Simulation summary

Task: estimate the DFT-PBEsol result for Cu₅Rh (P2/m).
Answer: mean distance between the rhodium site and the 12 closest atoms 2.571 angstrom